According to RPBE + dilute-defect thermodynamics, an added Hf atom in HfAl (Cmcm) (having taken the site of one Al, which it pushed off) (remark: not checked against measurements; may depend on the cell's size) has a low-temperature effective formation energy at exact stoichiometry of 3.78 eV.